Computed values

DFT-r2SCAN run on non-crystalline In-Ga oxide of metal composition In:Ga = 3:1, O atom (bonded to 2 In and 1 Ga at 1.89 to 2.20 Å), non-defective cell, melt-quench realization 8 (remark: such values missed their lab check; a learned potential made the glass) finished: ¹⁷O NMR quadrupolar coupling parameter C_Q = 4.87 MHz, asymmetry parameter of the nuclear quadrupole interaction = 0.70
DD-PBE0 + transition-state theory with r2SCAN prefactors run on O-site vacancy in an amorphous InGaZnO4 model cooled at 270 K/ps, 168-atom model no. 8 (remark: a learned potential made the glass; not checked against measurements; corrected for the glass's own relaxation) finished: Ea of defect diffusion in charge state +2, 100–400 °C = 1.13 eV
rev-vdW-DF2 run on CHOH adsorbed on the Mo(110) surface precovered with 2.7 × 10^14 N(CH3)2/cm², in-plane cell area 1.12 nm² (remark: this method missed its lab check on clean surfaces; an adsorbed state may be short-lived) finished: change in E_ads with respect to the pristine surface (positive = less strongly bound) = -0.02 eV
DFT-r2SCAN run on zinc-blende CdTe [F-43m], Ag on Cd's site next to P on Te's site, charge +2, atom: Ag with 1 P at 2.33 Å and 1 Te at 2.59 Å, part of the defect finished: net Bader charge on Ag in the ground state = 0.04 e
r2SCAN+rVV10 run on monolayer HfSe2 on a polar monolayer of α-In2Se3-type Ga2Se3, 1×1 on 1×1 cells, the polar layer strained to fit, the polar layer's dipole towards HfSe2, which lies on its fourfold side (remark: not checked against measurements; rough, as the gap is nearly or fully closed) finished: change in electrostatic potential from the vacuum below to the vacuum above = 1.255 V
r2SCAN+rVV10 run on free-standing ZrO2 slab (parent phase: monoclinic P21/c, orientation: (-111), cation layers: 6), 2 H2O on each face, 2 La_Zr + 1 V_O per 44 Å² cell, dopants in the surface cation layer (remark: not checked against measurements; includes a lasting rearrangement of the host) finished: mean La ECoN = 5.9, mean lanthanum bond length ⟨d⟩ = 2.400 angstrom, average Bader charge on the lanthanum atoms = 2.16 e, min. La–La pair distance = 3.65 angstrom, minimum distance between La and the oxygen vacancy = 3.54 angstrom, mean change of the bond vectors well away from the dopants = 0.01 angstrom
r2SCAN on HSE06 geometries run on tetragonal SrTiO3 [I4/mcm], Re on Ti's site, charge +2, spin 1/2, about C1 symmetry, nucleus: O with 1 Re at 1.96 Å, 1 Ti at 1.99 Å and 2 Sr at 2.73 to 2.80 Å, 1.96 Å from the atom with the most spin (remark: some of the distortion may be the host's own; in a test radical the isotropic part was over 25% off the all-electron value) finished: ¹⁷O Fermi contact term = -5.59 MHz, axial component of the ¹⁷O hyperfine tensor, (A∥ − A_iso)/2 = -7.96 MHz
DFT-HSE06 run on O vacancy near the interface of SiO2 deposited on the polar faces of GaN, 3.0 Å into the amorphous SiO2 from interface 1, the Ga face, (0001), of GaN against SiO2, total charge 0, reaction: among the atoms of Si-Si + a free H atom, a step that breaks Ga-O and forms Si-H (remark: one path at one site in one model; the start was held apart, and is no minimum; not checked against measurements) finished: reaction energy, ΔE = -0.65 eV
HISS + one-dimensional multiphonon theory with HSE06 coupling run on cubic diamond (C), substitutional Pt (Pt_C), net spin moment: 3 μB for charge -1, 2 μB for charge -2 (remark: from an extrapolated curve; such values missed their lab check badly, and real capture can be far faster) finished: direct multiphonon-emission cross section for conduction-band electron capture at 300 K, q = -1 = 1.5e-18 cm²
r2SCAN ΔSCF run on α-Al2O3, Zr-Ca pair (Zr_Al–Ca_Al), charge 0, atom: Ca with 6 O at 2.06 to 2.36 Å, part of the defect (remark: such values missed their lab check, which had only other elements) finished: Ca 2p BE shift referenced to the calcium-on-aluminum defect with charge -1 = 0.60 eV, initial-state Ca 2p binding-energy shift with respect to the Ca_Al defect with charge -1 = 0.65 eV, final-state screening term in ΔEB(Ca 2p) relative to Ca_Al(q = -1) = -0.05 eV
optB86b-vdW on r2SCAN geometries run on PtAl2 [Fm-3m], Os migration by the vacancy mechanism, on Al's site, paired with a vacancy of Al (remark: the same calculation in r2SCAN missed its lab check) finished: activation energy for diffusion with a frozen-in vacancy concentration = 1.54 eV
r2SCAN+rVV10 run on α-quartz SiO2(0001) slab with geminal silanols at 9.7 per nm², band of the symmetric C-H stretch of CH3 bonded to Si (3 modes per cell) at the reacting site after the step O-H* + SiMe3(NMe2) → O-SiMe3* + HNMe2, in-plane cell area of 1.4 nm² (remark: such values missed their lab check in r2SCAN+rVV10; the product may have lower forms) finished: position of the band's lowest-lying mode in the harmonic approximation = 3010 cm⁻¹, ν̃_harm of the band's highest-wavenumber component = 3018 cm⁻¹
PW6B95-D3(BJ)//ωB97X-D3(BJ) run on the reactant complex of the gas-phase protolysis Ta((CH3)3CN)(N(CH3)2)3 + CH3CH(CH3)OH → Ta(CH3CH(CH3)O)((CH3)3CN)(N(CH3)2)2 + HN(CH3)2, singlet (remark: not checked against measurements) finished: enthalpy change from the free reactants at 298 K = -34.3 kJ/mol
optB88-vdW//rev-vdW-DF2 run on dissociation of SiI2N(C(CH3)(NCH3))(CH3)* into Me-amd* and SiI2* on Co/Si-terminated CoSi2(110), Me-amd: N,N'-dimethylacetamidinate (remark: not checked against measurements; an adsorbate has partly split) finished: energy change of the surface reaction, each species adsorbed on its own = -0.11 eV
harmonic transition-state theory on r2SCAN+rVV10//rev-vdW-DF2 run on *CH3NH2 → *CH3 + *NH2 on the Al-terminated (100) facet of NiAl (remark: the same calculation in rev-vdW-DF2 missed its lab check on barriers) finished: log10 of the forward rate constant in s⁻¹ at 200 °C = -6.1, log10 of the forward rate constant in s⁻¹ at 300 °C = -2.7, log10 of the forward rate constant in s⁻¹ at 400 °C = -0.3, common logarithm of the rate constant of the back reaction in s⁻¹ per site, at 300 °C and unit coverages = -19.2, log10 of the reactive sticking coefficient at 300 °C = -6.0
LAK with a full core hole on r2SCAN geometries run on non-crystalline Ga-Zn oxide of metal composition Ga:Zn = 2:1, O atom (of a hydroxyl; neighbours Ga at 1.89 Å (which has 5 O), Zn at 1.95 Å (4 O); H at 0.968 Å; 0.97 Å from the defect) at interstitial H (charge +1; as a hydroxyl; nearest metals Zn at 2.4 Å, Ga at 2.4 Å, Ga at 2.6 Å, Zn at 2.6 Å and Ga at 2.8 Å) (remark: such values missed their lab check; a learned potential made the glass; includes a lasting rearrangement of the glass) finished: defect-induced shift of the same atom's O K-edge onset = 2.14 eV, shift in the center of gravity of the O K-edge absorption relative to the same atom without the defect = 0.82 eV
DFT-HSE06 run on interfacial N dangling bond backed by two Si and one Ga, with F added, in Si3N4 on the polar faces of Al0.25Ga0.75N, d = 1.1 Å into a-Si3N4 from the metal-polar (0001) Al0.25Ga0.75N interface (#1) (remark: one site in one model; the site was built around H, so may be tight; a lower structure may be missing; the passivant doesn't stay bonded at the defect; the defect moves or rebonds away from this site; not checked against measurements) finished: ΔE(passivation) with F2 molecules as the source or sink of atoms, for εF at midgap in Al0.25Ga0.75N (negative values exothermic) = -0.37 eV, reaction energy for defect + HF → passivated defect + 1/2 H2 (negative if exothermic), Fermi level at midgap of Al0.25Ga0.75N = 2.54 eV
harmonic transition-state theory on optB88-vdW//rev-vdW-DF2 run on HCHO* decomposition to HCO* and H* on the (111) face of iridium carrying 3.1 acetylacetonate groups per square nanometer, 1.61 nm² cell, acac: acetylacetonate (remark: the same calculation in rev-vdW-DF2 missed its lab check on clean surfaces' barriers; the layer rearranges into a lower form than its reference; the layer has a lower arrangement that the search missed; the layer rearranges into a higher form than its reference, and a lower one may exist; the search may have missed a lower arrangement of the layer; the saddle is mainly another motion than the bond's breaking) finished: common logarithm of the rate constant of the back reaction in s⁻¹ per site, at 300 °C and unit coverages = 7.7
G0W0@ωB97X-D3(BJ)//ωB97X-D3(BJ) run on gaseous CrOBr2, name: dibromooxochromium (remark: not checked against measurements) finished: EB of occupied level 1 (numbered from the HOMO, degenerate levels grouped) = 10.4 eV, EB of occupied level 2 (numbered from the HOMO, degenerate levels grouped) = 10.9 eV, EB of occupied level 3 (numbered from the HOMO, degenerate levels grouped) = 11.2 eV, EB of occupied level 4 (numbered from the HOMO, degenerate levels grouped) = 11.3 eV, EB of occupied level 5 (numbered from the HOMO, degenerate levels grouped) = 11.5 eV, EB of occupied level 6 (numbered from the HOMO, degenerate levels grouped) = 11.8 eV
DFT-r2SCAN run on CuAu-type InGaAs2, H-vacancy pair (H_i–V_As), In and Ga in alternate (001) planes (the real alloy is mostly random), charge +2, C2v symmetry, atom: the defect's H, with 2 In as neighbours (remark: the structure may be metastable in r2SCAN) finished: on-site force constant along the stiffest axis (all other atoms fixed) = 3.31 eV/Å², on-site IFC (intermediate axis, other atoms fixed) = 1.71 eV/Å², on-site IFC (softest axis, other atoms fixed) = 1.14 eV/Å², harmonic zero-point energy difference (H minus D) = 39 meV
DD-PBE0 on HSE06 geometries run on β-Si3N4 [P63/m], Bi on Si's site, charge -2, spin 1/2, about Cs symmetry, nucleus: Bi with 4 N at 2.17 to 2.55 Å, part of the defect and with the most spin (remark: the isotropic part lacks core polarization) finished: A_iso(²⁰⁹Bi) = -1504 MHz, b for ²⁰⁹Bi (A∥ = a + 2b) = 681 MHz
ωB97M-V/SMD//B3LYP-D4 run on the aqueous cleavage of the Ta-N bond of TaO(OH)2-NHTaO(OH)2 (a cluster model of the oxidised surface of a nitride of Ta) by acid hydrolysis with H3O⁺, 3 further explicit waters, etchant at 1 mol/L, hydrolysis (remark: this method missed its lab check; includes the metal's uptake of water; the metal may hold too few waters; forms with a further bridge, which can be much lower, were left out) finished: electronic energy change from isolated reactants to the transition state for tantalum–nitrogen bond cleavage = -161.1 kJ/mol, ΔE_elec of the product complex vs. separated reactants = -254.1 kJ/mol
rev-vdW-DF2 on r2SCAN+rVV10 geometries run on one F guest atom on free-standing monolayer 1H-WSe2 with a top-and-bottom pair of V_Se (closest possible), where the atom lands finished: M_tot (spin) = 1 μB
RPBE run on W impurity at the fcc-Cu Σ13(431)[-111] STGB, 1 solute atom per 0.98 nm² (remark: only its sign in r2SCAN was checked against measurements) finished: change in ideal work of separation per segregant atom, Rice-Wang thermodynamic model, segregant remaining at its as-fractured site (negative if embrittling) = 0.88 eV